Compound	Case	Theory	Remark	Result
reaction of SiF3(Si(GeH3)(SiH3)2) with H2O2 in water to give SiF3(OSi(GeH3)(SiH3)2) and H2O	in pure water, 1 M undissociated molecules, continuum solvation only	PBE0-D3(BJ)/SMD//B3LYP-D4	checked against only a few measurements	ΔG of reaction (25 °C) -475.1 kJ/mol
aq. reaction producing NH2Br + AlBrCl2(H2O) from Br2 + AlCl2(NH2)(H2O)	in pure water, 1 M undissociated molecules, continuum solvation only	PBE0-D3(BJ)/SMD//B3LYP-D4	checked against only a few measurements	ΔG of reaction (25 °C) 54.5 kJ/mol
aq. reaction producing H2S + ZnBr(OH)(H2O)2 from HBr + Zn(OH)(SH)(H2O)2	in pure water, 1 M undissociated molecules, continuum solvation only	LC-ωPBE-D3(BJ)/SMD//B3LYP-D4	checked against only a few measurements	ΔG of reaction (25 °C) -69.6 kJ/mol
H3PO4 + SiF(OH)2(CH2SiH3) reaction leading to SiH3(CH3) + SiF(OH)2(OP(O)(OH)2) in an aqueous medium	in pure water, 1 M undissociated molecules, continuum solvation only	r²SCAN-D4/SMD//B3LYP-D4	checked against only a few measurements	ΔG of reaction (25 °C) -81.2 kJ/mol
aqueous reaction H3PO4 + [SiF3(OAl(OH)3)]⁻ → SiF3(OP(O)(OH)2) + [Al(OH)4]⁻	in pure water, 1 M undissociated molecules, continuum solvation only	r²SCAN-D4/SMD//B3LYP-D4	checked against only a few measurements	ΔG of reaction (25 °C) 66.3 kJ/mol
aq. reaction producing Si(CH3)3(NH2) + SiF4 from Si(CH3)3(NHSiF3) + HF	in pure water, 1 M undissociated molecules, continuum solvation only	ωB97M-V/SMD//B3LYP-D4	checked against only a few measurements; the continuum hydrates HF too weakly	ΔG of reaction (25 °C) -30.5 kJ/mol; electronic energy difference ΔEel (products minus reactants) -21.9 kJ/mol
aq. reaction producing CH3COOH + SiF3(OSiF3) from CH3C(O)OOH + SiF3(SiF3)	in pure water, 1 M undissociated molecules, continuum solvation only	r²SCAN-D4/SMD//B3LYP-D4	checked against only a few measurements	ΔG of reaction (25 °C) -572.4 kJ/mol
aq. reaction producing AlCl2(OH)(H2O) + SbH3 from H2O + AlCl2(SbH2)(H2O)	in pure water, 1 M undissociated molecules, continuum solvation only	DLPNO-CCSD(T)/CBS//B3LYP-D4 plus ωB97M-V/SMD solvation	checked against only a few measurements	ΔG of reaction (25 °C) -81.3 kJ/mol
aq. reaction producing SiF3(OSiH2CH3) + H2O from SiF3(SiH2CH3) + H2O2	in pure water, 1 M undissociated molecules, continuum solvation only	ωB97M-V/C-PCM//B3LYP-D4	checked against only a few measurements	ΔG of reaction (25 °C) -548.1 kJ/mol
the aqueous reaction HF + H7FO12Si8 (SMILES F[Si]12O[SiH]3O[SiH]4O[SiH]5O[SiH](O3)O[SiH](O[SiH](O5)O[SiH](O4)O1)O2) → H8F2O12Si8 (SMILES O[SiH]1O[SiH]2O[SiH]3O[SiH](O1)O[SiH]1O[SiH](O3)O[SiH](O2)O[Si](F)(F)O1)	undissociated molecules at 1 mol/L in pure water, no explicit solvent	PBE0-D3(BJ)/SMD//B3LYP-D4	checked against only a few measurements; the continuum hydrates HF too weakly	ΔG of reaction (25 °C) 0.3 kJ/mol
aqueous-phase conversion of H3PO4 and Si(OH)3(OSiF(OH)2) to Si(OH)3(OP(O)(OH)2) and SiF(OH)3	in pure water, 1 M undissociated molecules, continuum solvation only	ωB97M-V/SMD//B3LYP-D4	checked against only a few measurements	ΔG of reaction (25 °C) 9.3 kJ/mol; electronic energy difference ΔEel (products minus reactants) 8.3 kJ/mol
conversion of HF + B(NH2)2(NHB(NH2)2) to BF(NH2)2 + B(NH2)3 in water	in pure water, 1 M undissociated molecules, continuum solvation only	PBE0-D3(BJ)/SMD//B3LYP-D4	checked against only a few measurements; the continuum hydrates HF too weakly	ΔG of reaction (25 °C) -67.3 kJ/mol
reaction of H2O2 with Si(OH)3(Si(GeH3)3) in water to give H2O and Si(OH)3(OSi(GeH3)3)	in pure water, 1 M undissociated molecules, continuum solvation only	ωB97M-V/SMD//B3LYP-D4	checked against only a few measurements	ΔG of reaction (25 °C) -515.1 kJ/mol; electronic energy difference ΔEel (products minus reactants) -529.7 kJ/mol
aq. reaction producing SiF4 + PH3 from HF + SiF3(PH2)	in pure water, 1 M undissociated molecules, continuum solvation only	LC-ωPBE-D3(BJ)/SMD//B3LYP-D4	checked against only a few measurements; the continuum hydrates HF too weakly	ΔG of reaction (25 °C) -92.6 kJ/mol
aq. reaction producing SiH3(OH) + HfCl(OH)(OSiH3)2 from HCl + Hf(OH)(OSiH3)3	in pure water, 1 M undissociated molecules, continuum solvation only	DLPNO-CCSD(T)/CBS//B3LYP-D4 plus ωB97M-V/SMD solvation	checked against only a few measurements	ΔG of reaction (25 °C) -17.1 kJ/mol
aqueous reaction H2O + [SiF3(OAl(OH)3)]⁻ → SiF3(OH) + [Al(OH)4]⁻	in pure water, 1 M undissociated molecules, continuum solvation only	r²SCAN-D4/SMD//B3LYP-D4	checked against only a few measurements	ΔG of reaction (25 °C) 41.4 kJ/mol